Compound	System	Method	Mean C–B distance (defect C to 4 B neighbours) [Å]	Mean O–B distance (defect O to 3 B neighbours) [Å]	net spin magnetic moment [μB]
c-BN	oxygen-carbon pair (O_N–C_N), charge 0, Cs symmetry	r²SCAN	1.547	1.618	0